Calculated properties

[r2SCAN+rVV10] TaSe3 [P21/m]: phonon cut-off frequency ν_max = 292 cm⁻¹, average phonon wavenumber = 161 cm⁻¹, θD (from mean phonon frequency) = 308 K, widest gap in the phonon density of states = 0 cm⁻¹, ZPVE = 29.9 meV atom⁻¹, heat capacity per unit mass at constant volume and 298 K = 0.226 J g⁻¹ K⁻¹
[r2SCAN+U+rVV10] MnSn2(BO3)2 [C2/m], temp. 300 K: lattice thermal conductivity (κl) along [100] = 4.1 W/mK, lattice thermal conductivity κl in the b direction = 4.3 W/mK, κL,c = 1.6 W/mK